Simulation summary

HSE06 predicts that an O atom (bonded to 2 Si at 1.61 to 1.63 Å with an angle of 149°; 3.4 Å from the defect's centre; 1.4 Å into the amorphous SiO2 from the interface) at an O vacancy (charge 0; 4.6 Å into the amorphous SiO2 from the interface) in a stack of monoclinic HfO2(001) on amorphous SiO2 (remark: one small model of the interface) has a q_O (IAO, ground state) of -0.93 e.
ωB97M-V/SMD//B3LYP-D4 predicts that the aqueous cleavage of the Ge-Si bond of Ge(OH)2-Si on an edge of a ten-atom cage cut from silicon and capped with H, as on a (100) face, with Si elsewhere (a cluster model of SiGe) by OH⁻ (extra explicit waters: 3, etchant: 1 M, mechanism: associative) (remark: this method missed its lab check; the change with temperature is unreliable; ωB97M-V's barriers for Ge and SiGe are far above those from measured etch rates) has a free energy of activation ΔG_act (80 °C, max. rise from reactants or any prior minimum) of 77.6 kJ mol⁻¹ and a log10 k (Eyring, per bond, k in s⁻¹, 80 °C, 1 M etchant) of 1.4.
HSE06 on r2SCAN geometries gives brittle cleavage parallel to the (101) crystallographic plane of HfO2 (P2_1/c) (baddeleyite cell, a < b < c, β = 100°, O/O-terminated cleavage through a 1.10 Å interlayer gap) (remark: not checked against measurements) a work of cleavage into two relaxed (1×1) surfaces of 3.40 J/m².
G0W0@ωB97X-D3(BJ)//ωB97X-D3(BJ) predicts that gaseous CuF(OH) (name: fluoro(hydroxo)copper) (remark: not checked against measurements) has an IE of occupied level 13, numbered from the top with degenerate levels merged of 14.8 eV, an IE of occupied level 14, numbered from the top with degenerate levels merged of 15.5 eV, an IE of occupied level 15, numbered from the top with degenerate levels merged of 15.9 eV, an IE of occupied level 16, numbered from the top with degenerate levels merged of 16.1 eV, an IE of occupied level 17, numbered from the top with degenerate levels merged of 17.9 eV and an IE of occupied level 18, numbered from the top with degenerate levels merged of 30.9 eV.
binary-encounter-Bethe (BEB) theory on G0W0 levels//ωB97X-D3(BJ) gives gaseous NF2Cl (name: chlorodifluoroamine) (remark: this method missed its lab check) a maximum total ionisation cross section by electron impact of 7.02 Å².
r2SCAN+rVV10 on rev-vdW-DF2 geometries predicts that an ordered monolayer of the thiol C6H6S (R-SH → RS* + ½ H2, R = phenyl) on bare WC(0001), ending in W (remark: not checked against measurements; a small difference, which magnifies errors; at one density or more, a ring has leant over, and binds through its carbons) has a reaction energy per additional molecule as coverage goes from 3.42 to 3.90 nm⁻² (negative if favourable) of -2.8 eV and a reaction energy per additional molecule as coverage goes from 3.90 to 4.55 nm⁻² (negative if favourable) of -1.5 eV.
PBEsol on HSE06 geometries gives Cr_{Ti} in anatase TiO2 (charge +2, spin 1, about Cs symmetry, nucleus: O with 1 Cr at 1.62 Å and 2 Ti at 2.18 to 2.30 Å, 1.62 Å from the atom with the most spin) (remark: a lower, rearranged state exists; the ground state is unsure; not a gapped ground state in this method) an a_iso(¹⁷O) of 3.12 MHz, an anisotropic part b of the ¹⁷O hyperfine interaction (A∥ = a_iso + 2b) of 2.23 MHz, a quadrupolar coupling constant χ of oxygen-17 of 1.35 MHz and a Voronoi spin population of the atom of -0.083 electrons.
LAK on r2SCAN geometries predicts that Ge-substituted AlSb (F-43m, 1.56% Ge occupancy on the Sb site, 2.7×10²⁰ cm⁻³) (ordered neutral dopants, r2SCAN+rVV10 lattice parameters of the pristine host, spin-orbit coupling neglected) (remark: the same calculation in HSE06 missed its lab check) has an optical effective mass m*_opt (undoped host, rigid bands, same hole concentration) of 0.405 mₑ and an unscreened plasma energy E_p for an equal density of holes in the frozen band structure of the undoped crystal of 0.954 eV.
rev-vdW-DF2 predicts that an ordered monolayer of the phosphonic acid C7H9O3P (R-PO(OH)2 → RPO3H* + H*, R = benzyl, H* on a surface anion) on α-Al2O3 (surface orientation (0001), no adsorbates) (molecular coverage 2.56 nm⁻², 1 per periodic cell) (remark: protons moved, so the layer isn't quite the equation's product; includes a rearrangement of the surface) has a mean count of surface attachment bonds of 3 per molecule and an average O–Al bond length (molecule–surface) of 1.82 Å.
ωB97M-V//r2SCAN+rVV10 predicts that the ligand transfer F* + SiCl3(CH3) → Cl* + SiFCl2(CH3), which hands Cl to a top Si atom (originally bonded to 3 O and 1 F) on a-SiO2 with 4.1 F/nm² (surface unit cell of 1.45 nm²) (remark: r2SCAN+rVV10 missed its lab check on barriers; one patch of a glass that a learned potential made; the surface is metastable, as it has a lower form) has an intrinsic activation energy (relative to the adsorbed reactant) of 1.98 eV, a transition state energy with respect to the separated reactants of 1.44 eV, a reverse activation barrier relative to the adsorbed products of 1.74 eV and an overall barrier including desorption (largest rise from any state to a later one) of 1.98 eV.
r²SCAN gives polar orthorhombic (Pca21) ZrO2 with La on 12.5% of the cation sites and Mo on 6.25% of the cation sites (stress-free, one quasi-random Zr26La4Mo2O64 cell, single domain, axis 1 the long one and 3 along the polarization as counted from fluorite) (remark: not checked against measurements; uncertain, as one strain is very soft) a 33 component of the piezoelectric strain tensor d of -4.3 pm/V, a 31 component of the piezoelectric strain tensor d of -21.3 pm/V, a 32 component of the piezoelectric strain tensor d of -2.3 pm/V, a 15 component of the piezoelectric strain tensor d of -10.5 pm/V and a 24 component of the piezoelectric strain tensor d of 11.1 pm/V.
r2SCAN on HSE06 geometries predicts that F on O's site next to Y on Zr's site in HfZrO4 (Pc) (polar orthorhombic phase, Hf and Zr in alternate (001) planes, charge -1, spin 1/2, on the O site with 1 Hf and 2 Zr at a mean 2.11 Å, about C1 symmetry, nucleus: Zr with 7 O at 2.07 to 2.22 Å, 3.33 Å from the atom with the most spin) (remark: hardly checked against measurements for such a metal; this charge is never the stable one; the orbital term is left out, and may be large; the isotropic part lacks core polarization; in a test radical the isotropic part was over 25% off the all-electron value) has a b(⁹¹Zr) (axial hf coupling, A∥ = a + 2b) of -3.38 MHz.
r²SCAN gives H interstitial near the Si(111) interface with Si3N4 (4.1 Å into Si, measured from interface 2, 2 Si bonds (q = +1), 1 Si bonds (q = -1)) (remark: one site in one model; its depth differs with its charge; the same calculation in HSE06 missed its lab check) an effective U for charge state 0 of 0.25 eV.
r²SCAN gives a near-interface O vacancy complexed with 2 H atoms at o-Hf0.5Zr0.5O2(100)/a-Al2O3 (z = 0.7 Å into amorphous Al2O3, with z = 0 at interface 1) (remark: one site in one model; a lower structure may be missing; not checked against measurements) an E_B (positive = exothermic binding) from 2 atomic H, same charge +2 on both sides of the reaction of 4.69 eV and a binding energy (positive if bound) relative to 2 free H atoms (Fermi level at mid-gap of orthorhombic Hf0.5Zr0.5O2) of 4.69 eV.
r2SCAN+rVV10//rev-vdW-DF2 predicts that the reaction Rh(C2H4)2(acac)* → Rh(C2H4)2* + acac* on Rh(111) precovered with 6.4 CH3 per nm² (1.57 nm² cell, acac: acetylacetonate) (remark: the same calculation in rev-vdW-DF2 missed its lab check on clean surfaces' barriers; the barrier may be too high, as the path starts above the reactants' lowest state; the saddle is mainly another motion than the bond's breaking; the slab's lower magnetic state isn't used) has an activation energy (E_a) relative to the adsorbed reactant state of 1.41 eV and a saddle-point energy with respect to the gaseous reactant of 0.37 eV.
DD-PBE0 on HSE06 geometries predicts that Sc on Mg's site in MgO (Fm-3m) (charge 0, spin 1/2, about D4h symmetry, nucleus: O with 6 Mg at 2.10 to 2.11 Å, 3.64 Å from the atom with the most spin, mean of 8 alike) has an a_iso(¹⁷O) of -0.09 MHz, an anisotropic part b of the ¹⁷O hyperfine interaction (A∥ = a_iso + 2b) of -0.25 MHz, a quadrupolar coupling constant χ of oxygen-17 of 0.04 MHz and a Voronoi spin population of the atom of 0.001 electrons.
rev-vdW-DF2 on r2SCAN+rVV10 geometries predicts that the reaction Al-O + NH3 → Al-NH2 + H-O of one molecule with one Al-O bond in LaAlO3 in the amorphous state (one scissile bond (1.78 Å, chosen for a low TS), attacked Al center bound to 4 O, leaving-group O to 2 Al and 2 La at 99°, 109° and 136° to the scissile bond) (remark: barely checked against measurements; a learned potential made the glass; other bonds change too; probably about 0.2 eV too low, to judge by coupled cluster on molecules; the search is unsure in glasses with a metal) has an E_a (from the molecule's lowest state next to the bond) of 0.31 eV.
r2SCAN+rVV10 gives the band of the bend of SiH bonded to two Ge and Si (4 modes per cell) at the reacting site before the step H* + H* → H2(g) (at the two atoms of one dimer (Si-H and Si-H)) on otherwise clean Si0.25Ge0.75(001)-2×1 (2.5 nm² cell) (remark: not checked against measurements) an IR intensity per cell with the field normal to the surface of 0.5 km/mol.
harmonic transition-state theory on optB88-vdW//rev-vdW-DF2 predicts that the reaction Si2H6* → SiH3SiH2* + H* on Si-terminated IrSi(011) (axes b < a < c) precovered with 8.9 Cl per nm² (1.57 nm² surface supercell) (remark: the same calculation in rev-vdW-DF2 missed its lab check on clean surfaces' barriers) has a log10(k_f/s⁻¹) at 200 °C of 2.0, a log10(k_f/s⁻¹) at 300 °C of 3.3, a log10(k_f/s⁻¹) at 400 °C of 4.3, a common logarithm of the rate constant of the back reaction in s⁻¹ per site, at 300 °C and unit coverages of -3.7 and a log10 of the unblocked reaction probability per gas-surface encounter at 300 °C (no blocking by the layer) of -8.0.
HISS gives a V_{Al}-Si_{Al} pair in wurtzite AlN (P6_3mc) (total spin moment of 1 μB in the -1 charge state and 0 μB in the -2 charge state, with a metastable structure in the -1 charge state) (remark: such values missed their lab check) a vertical photoluminescence energy for electron capture at charge -1 of 2.68 eV, an optical ionization energy (vertical) for electron detrapping from charge -2 of 4.52 eV, an E_em for hole capture at q = -2 (vertical, if radiative) of 2.10 eV and an E_opt (vertical), hole photoionization to the valence band from charge -1 of 3.94 eV.
r2SCAN+rVV10 predicts that one H atom on a free-standing trigonal-prismatic (1H) MoS2 monolayer with one missing S in each face at the closest possible spacing (remark: r2SCAN+rVV10 missed the one such barrier measured) has an energy at the translocation transition state referenced to the gas-phase atom of -2.44 eV, an energy relative to ½ H2 at the transition state for passing through of -0.11 eV and an energy relative to an adatom on the pristine sheet, at the transition state for passing through of -1.68 eV.
rev-vdW-DF2 on r2SCAN+rVV10 geometries predicts that the reaction Si-H + H2S → Si-SH + H2 of one molecule with one Si-H bond in hydrogenated amorphous silicon-carbon alloy (a-SiC:H) with 42 at.% H (model composition Si40C44H60) (on average for 3 bonds taken as representative) (remark: the same calculation in r2SCAN+rVV10 missed its lab check on reaction energies; the glass is a bond-switching model) has a ΔE_rxn (vs. free molecule + empty glass, by-product removed to the gas phase, negative = favourable) of 0.32 eV.
r²SCAN predicts that an O atom (bonded to 1 In and 2 Ga; 3.69 Å from the defect) at an O vacancy (charge +2; the missing O was bonded to 2 In and 2 Ga; nearest metals Ga at 2.3 Å, In at 2.4 Å, Ga at 2.4 Å, In at 2.4 Å and Ga at 3.3 Å) in amorphous oxide of In and Ga in the atomic ratio 1:2 (remark: such values missed their lab check; a learned potential made the glass) has a C_Q (e²qQ/h) of ¹⁷O of 5.68 MHz and an EFG asymmetry parameter η of 0.38.
a mean-field microkinetic model on RPBE//rev-vdW-DF2 (worse than guessing on published processes) predicts that Mo3Si thermal ALD with alternating MoOCl4 and Si2H6 pulses, MoOCl4 first, on Si-terminated Mo3Si(110) (doses: 10 Pa for 2 s then 100 Pa for 10 s, with 5 s purges) (remark: this model missed its lab check; some by-products' volatility is assumed; saturation is unsure, as dense layers rebuild the surface; no growth of Mo3Si, with solid SiO2 favoured; that may be false, as this functional puts deposition too far uphill; the amount may depend on the film's assumed reach) has a net areal density of Mo atoms added per cycle at 100 °C of 0.00 atoms/nm².
r2SCAN ΔSCF on r2SCAN+rVV10 geometries predicts that a surface Ti atom (bonded to H and 9 Ti, and to O of the adsorbate; 0.2 Å above the adsorbate-free surface's top heavy atom) beside reacted HCOOH (split into CHO2 (on Ti) and H (on Ti)) on bare Ti(0001) slab (adsorbed at a surface density of 0.84 × 10¹⁴ per cm²) (remark: its lab check passed, but had no case like this; other products may be lower) has a Ti 2p3/2 core-level binding energy (CLBE, Fermi-level reference, aligned to one measured peak) of 454.01 eV, a XPS chemical shift of Ti 2p3/2 from the substrate component of 0.28 eV, an initial-state contribution to the Ti 2p3/2 core-level shift relative to the substrate peak of 0.50 eV and a final-state (screening) contribution to the Ti 2p3/2 binding energy shift from the substrate line of -0.22 eV.
LAK on r2SCAN geometries gives a Zn atom (bonded to 4 O; 3.74 Å from the defect) at an O vacancy with one H 3.9 Å away (charge -1; as H on metal; the missing O was bonded to 1 Ga and 3 Zn; the metals nearest to the vacant site are Zn at 1.5 Å, Zn at 1.6 Å, Zn at 1.8 Å, Zn at 2.0 Å and Zn at 3.3 Å) in amorphous Ga-Zn oxide (Ga:Zn = 1:2) (remark: such values missed their lab check; a learned potential made the glass; metals trap two of the electrons, and in HSE06 such forms are almost never as stable as charge +1) a ⁶⁷Zn quadrupolar coupling constant C_Q of -21.1 MHz.
r2SCAN+rVV10 on rescaled r2SCAN geometries predicts that oxygen trapped by the carbon vacancy in Ta2C (P-3m1) (O coordinated by 6 Ta, vacancy formation energy included, O referenced to O2 gas and removed C to elemental C) (remark: not checked against measurements) has a solution energy without ZPE correction of -1.26 eV and an E_sol incl. r2SCAN ZPE of -1.24 eV.
PBEsol gives Zn diffusion along the coincidence interface of Cu(111) with Ti(0001) (matched at 4:3 surface cells, rotated by 30°, Ti strained by -0.6% and -0.6%) (remark: the same calculation in r2SCAN missed its lab check; an idealized interface) a relative energy of substitutional Zn, referenced to the most stable Zn state there of 0.00 eV, an energy of the Zn_Cu–V_Cu pair relative to the most stable Zn state there of 0.73 eV and a Zn interstitial(cy) energy relative to the Zn ground-state configuration there of 1.18 eV.
PW6B95-D3(BJ)//ωB97X-D3(BJ) gives the homogeneous gas reaction in which MoCl4 oxidatively adds H2S to afford MoH(SH)Cl4 (remark: the same calculation in ωB97M-V missed its lab check on activation energies) a 298 K activation enthalpy for the singlet channel measured from the separated-reactant asymptote of 106.2 kJ mol⁻¹.
HSE06 gives near-interfacial nitrogen vacancy in the HfO2/GaN(0001) system (3.5 Å inside GaN from its N-polar (000-1) interface with HfO2 (interface 2), bonded to 4 Ga) (remark: one site in one model; one charge is only metastable; this method missed its lab check) a +1/0 CTL relative to the GaN VBM of 3.27 eV, a distance below the GaN CBM of the Fermi level at which charge states +1 and 0 have equal formation energy of -0.06 eV, a (+1/0) charge transition level above the VBM of amorphous HfO2 of 3.92 eV and a (+1/0) charge transition level below the CBM of amorphous HfO2 of 1.64 eV.
ωB97M-V/SMD//B3LYP-D4 predicts that the aqueous oxidation of the Si-Si bond of Si(OH)-Si at a corner of a ten-atom cage cut from silicon and capped with H, as on a (111) face (a cluster model of silicon) by H2O2 with NH3 (3 further explicit waters, etchant at 1 mol/L, its parts already together, multistep oxidation) (remark: this method missed its lab check; no saddle was found, so a constrained structure stands in for it) has an electronic energy at the second saddle point (breaking Si···Si bond) with the separated reactants taken as zero of -12.9 kJ mol⁻¹ and an electronic energy of the third transition state relative to the separated reactants (Si-O forms, O-O breaks and H transfer) of -3.5 kJ/mol.
HISS predicts that a V_{Ga}-S_{O} pair in beta-Ga2O3 (mean bond lengths 1.84 Å to the 4 O neighbours of the Ga site and 1.91 Å to the 3 Ga neighbours of the O site, net magnetization 0 μB at charge -1 and 1 μB at charge -2, metastable configuration of charge -1) (remark: the same atoms are lower as another defect; one charge is never the lowest (negative U); this method missed its lab check) has a (−1/−2) double acceptor level above the valence band of 3.30 eV and a (−1/−2) double acceptor level below the conduction band of 2.09 eV.